Crystal	Symmetry	System	lab value	Theory	Remark	Result
CdHgSSe	R3m	(0001) biaxial strain, ε = -1%	-	SCAN	-	V/N 27 Å^3/atom
TiPtNi₂Si₈	Cmmm	-	-	PET-OMat-S (machine-learned potential)	without LO-TO splitting	highest optical phonon frequency at Γ 365 cm^-1
strontium titanate (SrTiO₃)	Amm2	uniaxially strained by +1.6% along [100]	unstrained SrTiO3 (cubic perovskite, Pm-3m): smallest direct gap = 3.75 eV	HSE06	doubtful: the cell may not be fully relaxed	theoretical lowest direct bandgap 3.739 eV
α-hafnium	-	(101̄0) biaxial strain, ε = -1.5%	unstrained Hf (hexagonal, P63/mmc): a = 3.206, c = 5.087 Å; unstrained Hf (α, P63/mmc): density = 13.3 g/cm³	PBEsol	-	c 4.915 Å; mass density 14.03 g/cc; average nearest-neighbour interatomic distance 3.053 Å; distance from hafnium to the closest atom in its first coordination shell 3.053 Å; maximum distance from Hf to its first-shell neighbors 3.173 Å; lattice strain perpendicular to the (101̄0) planes 1.162 %